DFT results

non-crystalline SiO2 with 4.1 surface OH groups per square nanometer, reaction [CHO2]* + Hf(NMe2)4 → NMe2* + [CHO2]Hf(NMe2)3 (Hf(NMe2)4 = tetrakis(dimethylamido)hafnium) at a full inhibitor layer of HCOOH (bound by HCOOH + OH* → CHO2* + H2O; 4.1 per nm²), less one molecule per cell,, supercell area 1.45 nm², p_gas = 10 Pa; transition-state theory on ωB97M-V//r2SCAN+rVV10 (remark: not checked against measurements; a higher saddle may lie on the way; one patch of a glass that a learned potential made; the slab has a lower form; with estimated vibrations); log10 of the net rate per site in s⁻¹, ignoring competing reactions (150 °C): -2.5; log10 of the net rate per site in s⁻¹, ignoring competing reactions (250 °C): -3.1; log10 of the net rate per site in s⁻¹, ignoring competing reactions (350 °C): -3.4
amorphous Si3N4 with 4.3 NH2 and 4.3 NH per nm², reaction [C2H2N3]* + HfCl4 → Cl* + [C2H2N3]HfCl3 at a full inhibitor layer of 1,2,4-triazole (bound by triazole + NH2* → C2H2N3* + NH3; 3.4 per nm²), 1.16 nm² cell, gas at 10 Pa; transition-state theory on rev-vdW-DF2//r2SCAN+rVV10 (remark: not checked against measurements; its edge-sharing tetrahedra may be unusually reactive; one patch of a glass that a learned potential made; the slab has a lower form; with estimated vibrations); log10 of the net rate per site in s⁻¹, ignoring competing reactions (150 °C): -13.3; log10 of the net rate per site in s⁻¹, ignoring competing reactions (250 °C): -9.4; log10 of the net rate per site in s⁻¹, ignoring competing reactions (350 °C): -8.1
clean Ru(0001) surface, reaction Hf(MeCp)2Me(OMe) → Hf(MeCp)2(OMe)* + Me* (Hf(MeCp)2Me(OMe) = methoxo(methyl)bis(methylcyclopentadienyl)hafnium) at a full inhibitor layer of acetic acid (bound by AcOH → C2H3O2* + ½ H2; 7.6 per nm²), supercell area 1.57 nm², p_gas = 10 Pa; transition-state theory on rev-vdW-DF2//r2SCAN+rVV10 (remark: not checked against measurements; a surface atom is drawn up, over an unknown barrier; from a constrained structure, not a true saddle; the final products' energy is unknown; with estimated vibrations); log10 of the net rate per site in s⁻¹, ignoring competing reactions (150 °C): -65.0; log10 of the net rate per site in s⁻¹, ignoring competing reactions (250 °C): -53.4; log10 of the net rate per site in s⁻¹, ignoring competing reactions (350 °C): -45.6